hexagonal V₂CrC₃ (P6₃/mmc)
functional: DFT (PBE)
calculated bandgap energy: 0.00 eV

tetragonal MgSiSe₃ (P4₂/mnm)
functional: r2SCAN+rVV10
net magnetic moment μ: 0.00 μB/atom

monoclinic Hf₂TiO₆ (P2₁/c)
functional: HSE06 hybrid DFT
atomic volume: 11.1 Å^3/atom

chalcopyrite BeSiN2 (I-42d)
functional: r2SCAN meta-GGA
r2SCAN-calculated ε_inf: 4.28

monoclinic KMnO₂ (P2₁/m)
functional: r2SCANh
atomic volume: 13.7 Å^3/atom

monoclinic LiSb (P2₁/c)
functional: DFT (PBE)
atomic volume: 23.7 Å^3/atom

orthorhombic Cs₃OH(OH)₂·2H₂O (Amm2)
functional: r2SCAN meta-GGA
atomic volume: 13.3 Å^3/atom

cubic RbCaH₃ (Pm3̄m)
functional: G0W0 from r2SCAN
calculated smallest vertical QP gap minus fundamental QP gap (G₀W₀ without e–h interaction): 0.01 eV

monoclinic Zr₂SiO₆ (C2/c)
functional: HSE06 hybrid DFT
calculated bandgap energy: 5.67 eV

orthorhombic CuGeSiO₅ (Imm2)
functional: r2SCAN meta-GGA
mass per unit volume: 2.94 g/cc
energy relative to competing phases: 66 meV per atom
cohesive energy (E_coh): 5.27 eV atom⁻¹

tetragonal Li₅Cu₃S₄ (P4̄2m)
functional: r2SCANh
formation energy: -1.04 eV atom⁻¹

K5Th2F13 (C2/m)
functional: r2SCAN meta-GGA
formation energy: -3.73 eV atom⁻¹

Na3TlFe2O6 (C2/m)
functional: r2SCAN+U
mass per unit volume: 5.75 g/cc
energy relative to competing phases: 38 meV per atom

1T-NbS₂ (P3̄m1)
functional: r2SCAN+rVV10
atomic volume: 19.4 Å^3/atom

cubic NaLiGaSb (F4̄3m)
functional: HSE06 hybrid DFT
atomic volume: 22.0 Å^3/atom

tetragonal Ra₂HfO₄ (I4/mmm)
functional: r2SCAN meta-GGA
mass per unit volume: 9.33 g/cc
energy relative to competing phases: -14 meV per atom
cohesive energy (E_coh): 6.25 eV atom⁻¹